With PBE0-D3(BJ)/SMD//B3LYP-D4, we obtain for aq. H₂O₂ oxidation of SiH₂(GeH₃)-GeH₃ (Si-Ge bond, SiGe cluster model) (stepwise oxidative pathway, 1 M etchant, 2 added explicit waters) (remark: this method missed its lab check) a Gibbs free energy of the reactant complex relative to the separated reactants at 25 °C of 25.3 kJ/mol, a relative Gibbs free energy of TS1 (Si-O bond forming and 2 H transfers, 25 °C, separated reactants set to zero) of 111.7 kJ/mol, a G(adduct intermediate) − G(separated reactants) at 25 °C of 113.0 kJ/mol, a free energy of the second transition state (formation of the Ge-O bond, cleavage of the Si-Ge and O-O bonds and hydrogen transfer) with respect to the isolated reactants at 25 °C of 116.3 kJ/mol and a relative Gibbs energy of the post-reaction complex (25 °C, separated reactants as zero) of -381.1 kJ/mol.

Calculations on NH₂O⁻ attack on Si(SiH₃)₂F-H (a cluster representing silicon) with Si–H cleavage in water (extra explicit waters: 3, etchant: 1 M, mechanism: associative) with PBE0-D3(BJ)/SMD//B3LYP-D4 (remark: this method missed its lab check) yield a Gibbs free energy of the reactant complex relative to the separated reactants at 25 °C of 27.2 kJ/mol, a Gibbs free energy of the first intermediate (adduct) relative to the separated reactants at 25 °C of -21.4 kJ/mol, a free energy of the second transition state (formation of the Si–O bond) relative to the isolated reactants at 25 °C of 20.1 kJ/mol, a Gibbs energy ΔG of the 2nd intermediate (addition complex) relative to the infinitely separated reactants at 25 °C of 2.4 kJ/mol, a ΔG of the third saddle point relative to separated reactants, concerted Si-H breaking and H transfer, 25 °C of 30.1 kJ/mol and a relative Gibbs energy of the post-reaction complex (25 °C, separated reactants as zero) of -93.4 kJ/mol.